We ran hybrid DFT (HSE06) on the Hf(Al)–Hf(Al) pair in alpha-alumina [R-3c] (lowest-energy structure taken separately for each charge) (remark: the spin is unsure; the supercell may bias an open shell's anisotropy; not checked against measurements) and found that its thermodynamic transition level ε(0/-1) relative to the valence band maximum at a hydrostatic volumetric strain of -1.5% is 7.078 eV, its thermodynamic transition level ε(0/-1) relative to the valence band maximum at a hydrostatic volumetric strain of +1.5% is 6.977 eV, its ε(0/-1) − E_VBM at -2% biaxial (001) strain is 7.071 eV, its ε(0/-1) − E_VBM at +2% biaxial (001) strain is 6.757 eV, its (0/-1) charge transition level above the VBM at -1% strain under uniaxial stress along [100], most favorable defect orientation is 7.040 eV and its (0/-1) charge transition level above the VBM at +1% strain under uniaxial stress along [100], most favorable defect orientation is 6.984 eV.
When the N(O)–Na(i) pair in low quartz (silica) (lowest-energy structure taken separately for each charge) is calculated with hybrid DFT (HSE06) (remark: the supercell may bias an open shell's anisotropy; not checked against measurements), the thermodynamic transition level ε(+1/0) relative to the valence band maximum at a hydrostatic volumetric strain of -1.5% is 2.549 eV, the thermodynamic transition level ε(+1/0) relative to the valence band maximum at a hydrostatic volumetric strain of +1.5% is 2.513 eV, the ε(+1/0) − E_VBM at -2% biaxial (001) strain is 2.586 eV, the ε(+1/0) − E_VBM at +2% biaxial (001) strain is 2.454 eV, the (+1/0) charge transition level above the VBM at -1% strain under uniaxial stress along [100], most favorable defect orientation is 2.542 eV and the (+1/0) charge transition level above the VBM at +1% strain under uniaxial stress along [100], most favorable defect orientation is 2.506 eV.
When the Lu(Hf)–Nb(Hf) pair in monoclinic hafnium oxide (lowest-energy structure taken separately for each charge) is calculated with hybrid DFT (HSE06) (remark: the supercell may bias an open shell's anisotropy; not checked against measurements), the thermodynamic transition level ε(+1/0) relative to the valence band maximum at a hydrostatic volumetric strain of -1.5% is 0.295 eV, the thermodynamic transition level ε(+1/0) relative to the valence band maximum at a hydrostatic volumetric strain of +1.5% is 0.308 eV, the ε(+1/0) − E_VBM at -2% biaxial (001) strain is 0.315 eV, the ε(+1/0) − E_VBM at +2% biaxial (001) strain is 0.330 eV, the (+1/0) charge transition level above the VBM at -1% strain under uniaxial stress along [100] is 0.302 eV and the (+1/0) charge transition level above the VBM at +1% strain under uniaxial stress along [100] is 0.290 eV.
We ran hybrid DFT (HSE06) on the V(Te)–H(i) pair in cadmium telluride (lowest-energy structure taken separately for each charge) (remark: not checked against measurements) and found that its thermodynamic transition level ε(+1/-1) relative to the valence band maximum at a hydrostatic volumetric strain of -1.5% is 1.405 eV, its charge transition level ε(+1/-1) relative to the VBM at -2% biaxial strain in the (001) plane, most favorable defect orientation is 1.304 eV and its (+1/-1) charge transition level above the VBM at -1% strain under uniaxial stress along [110], most favorable defect orientation is 1.427 eV.
We ran hybrid DFT (HSE06) on the Re(Ga) defect in gallium phosphide (lowest-energy structure taken separately for each charge) (remark: not checked against measurements) and found that its thermodynamic transition level ε(0/-1) relative to the valence band maximum at a hydrostatic volumetric strain of -1.5% is 1.858 eV, its thermodynamic transition level ε(0/-1) relative to the valence band maximum at a hydrostatic volumetric strain of +1.5% is 1.861 eV, its charge transition level ε(0/-1) relative to the VBM at -2% biaxial strain in the (001) plane, most favorable defect orientation is 1.731 eV, its charge transition level ε(0/-1) relative to the VBM at +2% biaxial strain in the (001) plane, most favorable defect orientation is 1.669 eV, its (0/-1) charge transition level above the VBM at -1% strain under uniaxial stress along [110], most favorable defect orientation is 1.785 eV and its (0/-1) charge transition level above the VBM at +1% strain under uniaxial stress along [110], most favorable defect orientation is 1.795 eV.
We ran hybrid DFT (HSE06) on the F(N)–S(N) pair in gallium nitride (lowest-energy structure taken separately for each charge) (remark: the pair may not be bound; its two charges lie on unlike sites or axes; not checked against measurements) and found that its thermodynamic transition level ε(+3/+1) relative to the valence band maximum at a hydrostatic volumetric strain of -1.5% is 1.827 eV, its thermodynamic transition level ε(+3/+1) relative to the valence band maximum at a hydrostatic volumetric strain of +1.5% is 1.864 eV, its ε(+3/+1) − E_VBM at -2% biaxial (001) strain is 1.650 eV, its ε(+3/+1) − E_VBM at +2% biaxial (001) strain is 1.874 eV, its (+3/+1) charge transition level above the VBM at -1% strain under uniaxial stress along [100], most favorable defect orientation is 1.733 eV and its (+3/+1) charge transition level above the VBM at +1% strain under uniaxial stress along [100], most favorable defect orientation is 1.808 eV.
We ran hybrid DFT (HSE06) on the Zr(Sc)–Zr(Sc) pair in bixbyite scandium oxide (lowest-energy structure taken separately for each charge) (remark: the supercell may bias an open shell's anisotropy; not checked against measurements) and found that its thermodynamic transition level ε(0/-1) relative to the valence band maximum at a hydrostatic volumetric strain of -1.5% is 5.564 eV, its thermodynamic transition level ε(0/-1) relative to the valence band maximum at a hydrostatic volumetric strain of +1.5% is 5.473 eV, its charge transition level ε(0/-1) relative to the VBM at -2% biaxial strain in the (001) plane, most favorable defect orientation is 5.519 eV, its charge transition level ε(0/-1) relative to the VBM at +2% biaxial strain in the (001) plane, most favorable defect orientation is 5.360 eV, its (0/-1) charge transition level above the VBM at -1% strain under uniaxial stress along [110], most favorable defect orientation is 5.509 eV and its (0/-1) charge transition level above the VBM at +1% strain under uniaxial stress along [110], most favorable defect orientation is 5.485 eV.
When the Mg(Ga)–Si(Ga) pair in β-gallium oxide (lowest-energy structure taken separately for each charge) is calculated with hybrid DFT (HSE06) (remark: the supercell may bias an open shell's anisotropy; not checked against measurements), the thermodynamic transition level ε(+1/0) relative to the valence band maximum at a hydrostatic volumetric strain of -1.5% is 0.470 eV, the thermodynamic transition level ε(+1/0) relative to the valence band maximum at a hydrostatic volumetric strain of +1.5% is 0.510 eV, the ε(+1/0) − E_VBM at -2% biaxial (001) strain is 0.468 eV, the ε(+1/0) − E_VBM at +2% biaxial (001) strain is 0.410 eV, the (+1/0) charge transition level above the VBM at -1% strain under uniaxial stress along [100] is 0.492 eV and the (+1/0) charge transition level above the VBM at +1% strain under uniaxial stress along [100] is 0.485 eV.
We ran hybrid DFT (HSE06) on the As(Ge)–As(Ge) pair in germanium (lowest-energy structure taken separately for each charge) (remark: the pair may not be bound) and found that its thermodynamic transition level ε(+1/0) relative to the valence band maximum at a hydrostatic volumetric strain of -1.5% is 0.433 eV, its thermodynamic transition level ε(+1/0) relative to the valence band maximum at a hydrostatic volumetric strain of +1.5% is 0.461 eV, its charge transition level ε(+1/0) relative to the VBM at -2% biaxial strain in the (001) plane, most favorable defect orientation is 0.324 eV, its charge transition level ε(+1/0) relative to the VBM at +2% biaxial strain in the (001) plane, most favorable defect orientation is 0.293 eV, its (+1/0) charge transition level above the VBM at -1% strain under uniaxial stress along [110], most favorable defect orientation is 0.379 eV and its (+1/0) charge transition level above the VBM at +1% strain under uniaxial stress along [110], most favorable defect orientation is 0.419 eV.
We ran hybrid DFT (HSE06) on the Ga(Si)–Se(Si) pair in silicon (lowest-energy structure taken separately for each charge) and found that its thermodynamic transition level ε(+1/0) relative to the valence band maximum at a hydrostatic volumetric strain of -1.5% is 0.937 eV, its thermodynamic transition level ε(+1/0) relative to the valence band maximum at a hydrostatic volumetric strain of +1.5% is 0.955 eV, its charge transition level ε(+1/0) relative to the VBM at -2% biaxial strain in the (001) plane, most favorable defect orientation is 0.806 eV, its charge transition level ε(+1/0) relative to the VBM at +2% biaxial strain in the (001) plane, most favorable defect orientation is 0.757 eV, its (+1/0) charge transition level above the VBM at -1% strain under uniaxial stress along [110], most favorable defect orientation is 0.853 eV and its (+1/0) charge transition level above the VBM at +1% strain under uniaxial stress along [110], most favorable defect orientation is 0.887 eV.
We ran hybrid DFT (HSE06) on the Sn(In)–V(In) pair in indium phosphide (lowest-energy structure taken separately for each charge) and found that its thermodynamic transition level ε(-1/-2) relative to the valence band maximum at a hydrostatic volumetric strain of -1.5% is 0.677 eV, its thermodynamic transition level ε(-1/-2) relative to the valence band maximum at a hydrostatic volumetric strain of +1.5% is 0.750 eV, its charge transition level ε(-1/-2) relative to the VBM at -2% biaxial strain in the (001) plane, most favorable defect orientation is 0.622 eV, its charge transition level ε(-1/-2) relative to the VBM at +2% biaxial strain in the (001) plane, most favorable defect orientation is 0.652 eV, its (-1/-2) charge transition level above the VBM at -1% strain under uniaxial stress along [110], most favorable defect orientation is 0.670 eV and its (-1/-2) charge transition level above the VBM at +1% strain under uniaxial stress along [110], most favorable defect orientation is 0.696 eV.
When Co on Zn's site in zinc-blende ZnS [F-43m] (in its lowest form at each charge) is calculated with hybrid DFT (HSE06) (remark: not checked against measurements), the thermodynamic transition level ε(0/-1) relative to the valence band maximum at a hydrostatic volumetric strain of -1.5% is 3.040 eV, the thermodynamic transition level ε(0/-1) relative to the valence band maximum at a hydrostatic volumetric strain of +1.5% is 3.076 eV, the charge transition level ε(0/-1) relative to the VBM at -2% biaxial strain in the (001) plane, most favorable defect orientation is 2.975 eV, the charge transition level ε(0/-1) relative to the VBM at +2% biaxial strain in the (001) plane, most favorable defect orientation is 2.974 eV, the (0/-1) charge transition level above the VBM at -1% strain under uniaxial stress along [110], most favorable defect orientation is 3.007 eV and the (0/-1) charge transition level above the VBM at +1% strain under uniaxial stress along [110], most favorable defect orientation is 3.033 eV.
When the Y(La)–O(i) pair in hexagonal lanthanum oxide [P-3m1] (lowest-energy structure taken separately for each charge) is calculated with hybrid DFT (HSE06) (remark: not checked against measurements), the thermodynamic transition level ε(+2/0) relative to the valence band maximum at a hydrostatic volumetric strain of -1.5% is 1.017 eV, the thermodynamic transition level ε(+2/0) relative to the valence band maximum at a hydrostatic volumetric strain of +1.5% is 1.116 eV, the ε(+2/0) − E_VBM at +2% biaxial (001) strain is 1.124 eV, the (+2/0) charge transition level above the VBM at -1% strain under uniaxial stress along [100], most favorable defect orientation is 1.013 eV and the (+2/0) charge transition level above the VBM at +1% strain under uniaxial stress along [100], most favorable defect orientation is 1.054 eV.
When Ca on La's site next to Ca on La's site in rhombohedral LaAlO3 [R-3c] (in its lowest form at each charge) is calculated with hybrid DFT (HSE06) (remark: rough, as the host's stress is far from linear; the supercell may bias an open shell's anisotropy; a charge isn't stable at this strain; not checked against measurements), the thermodynamic transition level ε(+1/0) relative to the valence band maximum at a hydrostatic volumetric strain of -1.5% is -0.207 eV, the thermodynamic transition level ε(+1/0) relative to the valence band maximum at a hydrostatic volumetric strain of +1.5% is -0.317 eV, the ε(+1/0) − E_VBM at +2% biaxial (001) strain is -0.218 eV, the (+1/0) charge transition level above the VBM at -1% strain under uniaxial stress along [100], most favorable defect orientation is -0.384 eV and the (+1/0) charge transition level above the VBM at +1% strain under uniaxial stress along [100], most favorable defect orientation is -0.288 eV.
When Te on As's site next to a vacancy of As in zinc-blende AlAs [F-43m] (in its lowest form at each charge) is calculated with hybrid DFT (HSE06) (remark: the pair may not be bound; not checked against measurements), the thermodynamic transition level ε(+2/0) relative to the valence band maximum at a hydrostatic volumetric strain of -1.5% is 0.856 eV, the thermodynamic transition level ε(+2/0) relative to the valence band maximum at a hydrostatic volumetric strain of +1.5% is 0.976 eV, the charge transition level ε(+2/0) relative to the VBM at -2% biaxial strain in the (001) plane, most favorable defect orientation is 0.627 eV, the charge transition level ε(+2/0) relative to the VBM at +2% biaxial strain in the (001) plane, most favorable defect orientation is 0.826 eV, the (+2/0) charge transition level above the VBM at -1% strain under uniaxial stress along [110], most favorable defect orientation is 0.818 eV and the (+2/0) charge transition level above the VBM at +1% strain under uniaxial stress along [110], most favorable defect orientation is 0.890 eV.
When the Re(Mg) defect in magnesium oxide (lowest-energy structure taken separately for each charge) is calculated with hybrid DFT (HSE06) (remark: the supercell may bias an open shell's anisotropy; not checked against measurements), the thermodynamic transition level ε(+2/+1) relative to the valence band maximum at a hydrostatic volumetric strain of -1.5% is 3.595 eV, the thermodynamic transition level ε(+2/+1) relative to the valence band maximum at a hydrostatic volumetric strain of +1.5% is 3.672 eV, the charge transition level ε(+2/+1) relative to the VBM at -2% biaxial strain in the (001) plane, most favorable defect orientation is 3.510 eV, the charge transition level ε(+2/+1) relative to the VBM at +2% biaxial strain in the (001) plane, most favorable defect orientation is 3.655 eV, the (+2/+1) charge transition level above the VBM at -1% strain under uniaxial stress along [110], most favorable defect orientation is 3.581 eV and the (+2/+1) charge transition level above the VBM at +1% strain under uniaxial stress along [110], most favorable defect orientation is 3.595 eV.
When the N(O)–Sc(Zr) pair in monoclinic zirconia [P2_1/c] (lowest-energy structure taken separately for each charge) is calculated with hybrid DFT (HSE06) (remark: the pair may not be bound; the supercell may bias an open shell's anisotropy; its two charges lie on unlike sites or axes; not checked against measurements), the thermodynamic transition level ε(+1/-2) relative to the valence band maximum at a hydrostatic volumetric strain of -1.5% is 2.196 eV, the thermodynamic transition level ε(+1/-2) relative to the valence band maximum at a hydrostatic volumetric strain of +1.5% is 2.178 eV, the ε(+1/-2) − E_VBM at -2% biaxial (001) strain is 2.296 eV, the ε(+1/-2) − E_VBM at +2% biaxial (001) strain is 2.143 eV, the (+1/-2) charge transition level above the VBM at -1% strain under uniaxial stress along [100] is 2.206 eV and the (+1/-2) charge transition level above the VBM at +1% strain under uniaxial stress along [100] is 2.159 eV.
When Al on Si's site next to Mg on Si's site in 4H-SiC [P63mc] (in its lowest form at each charge) is calculated with hybrid DFT (HSE06) (remark: the spin is unsure; the pair may not be bound; its two charges lie on unlike sites or axes; not checked against measurements), the thermodynamic transition level ε(-1/-2) relative to the valence band maximum at a hydrostatic volumetric strain of -1.5% is 1.057 eV, the thermodynamic transition level ε(-1/-2) relative to the valence band maximum at a hydrostatic volumetric strain of +1.5% is 1.041 eV, the ε(-1/-2) − E_VBM at -2% biaxial (001) strain is 0.942 eV, the ε(-1/-2) − E_VBM at +2% biaxial (001) strain is 0.965 eV, the (-1/-2) charge transition level above the VBM at -1% strain under uniaxial stress along [100], most favorable defect orientation is 0.985 eV and the (-1/-2) charge transition level above the VBM at +1% strain under uniaxial stress along [100], most favorable defect orientation is 1.025 eV.
When the Au(Ga) defect in gallium arsenide (lowest-energy structure taken separately for each charge) is calculated with hybrid DFT (HSE06) (remark: the spin is unsure), the thermodynamic transition level ε(0/-1) relative to the valence band maximum at a hydrostatic volumetric strain of -1.5% is 0.381 eV, the thermodynamic transition level ε(0/-1) relative to the valence band maximum at a hydrostatic volumetric strain of +1.5% is 0.378 eV, the charge transition level ε(0/-1) relative to the VBM at -2% biaxial strain in the (001) plane, most favorable defect orientation is 0.358 eV, the charge transition level ε(0/-1) relative to the VBM at +2% biaxial strain in the (001) plane, most favorable defect orientation is 0.182 eV, the (0/-1) charge transition level above the VBM at -1% strain under uniaxial stress along [110], most favorable defect orientation is 0.296 eV and the (0/-1) charge transition level above the VBM at +1% strain under uniaxial stress along [110], most favorable defect orientation is 0.366 eV.
When Cu on Zn's site next to S on O's site in wurtzite ZnO [P63mc] (in its lowest form at each charge) is calculated with hybrid DFT (HSE06) (remark: not checked against measurements), the thermodynamic transition level ε(+1/0) relative to the valence band maximum at a hydrostatic volumetric strain of -1.5% is 0.494 eV and the (+1/0) charge transition level above the VBM at +1% strain under uniaxial stress along [100], most favorable defect orientation is 0.503 eV.
When As on B's site next to a vacancy of B in cubic BAs [F-43m] (in its lowest form at each charge) is calculated with hybrid DFT (HSE06) (remark: not checked against measurements), the thermodynamic transition level ε(0/-1) relative to the valence band maximum at a hydrostatic volumetric strain of -1.5% is 0.748 eV, the thermodynamic transition level ε(0/-1) relative to the valence band maximum at a hydrostatic volumetric strain of +1.5% is 0.759 eV, the charge transition level ε(0/-1) relative to the VBM at -2% biaxial strain in the (001) plane, most favorable defect orientation is 0.748 eV, the charge transition level ε(0/-1) relative to the VBM at +2% biaxial strain in the (001) plane, most favorable defect orientation is 0.637 eV, the (0/-1) charge transition level above the VBM at -1% strain under uniaxial stress along [110], most favorable defect orientation is 0.730 eV and the (0/-1) charge transition level above the VBM at +1% strain under uniaxial stress along [110], most favorable defect orientation is 0.719 eV.